DFT results

[r2SCAN] tetragonal LaCoIn2Bi (space group No. 123): C33 = 106.7 GPa, C44 = 22.37 GPa, Poisson's ratio (Voigt–Reuss–Hill average) = 0.335, longitudinal wave speed c_L in a polycrystal = 3.477 km s⁻¹, transverse acoustic velocity v_T in polycrystalline form = 1.734 km s⁻¹, Debye temperature from elastic constants = 196.4 K
[r2SCAN] orthorhombic ordered ZrIn0.5Al0.25Ga0.25 (space group No. 65), 2 + 2 superlattice: formation energy per atom = -0.5 eV atom⁻¹
[r2SCAN] tetragonal W2RhAg (space group No. 123): V/N = 15 Å^3/atom
[PBEsol] Ca6Sn2O (space group P-3m1): polycrystalline shear modulus in the Voigt-Reuss-Hill approximation = 28.48 GPa, E_VRH = 69.35 GPa, C11 = 89.11 GPa, C12 = 21.15 GPa, C13 = 14.32 GPa, C33 = 90.86 GPa
[vdW-DF3-opt1] cubic ZrTaV4 (space group No. 216), 1 + 1 superlattice: V/N = 15 Å^3/atom
[PBEsol] trigonal Ti2Ni3CuGa2 (space group No. 156): DOS within ~0.4 eV of E_F = 0.598 states/eV per atom
[PBEsol] hexagonal Ag2B (space group No. 194): V/N = 14 Å^3/atom
[PET-OMat-S (machine-learned potential)] trigonal Zr2Mn2GaGeC2 (space group No. 156), 2 + 2 superlattice: formation energy per atom = -0.4 eV atom⁻¹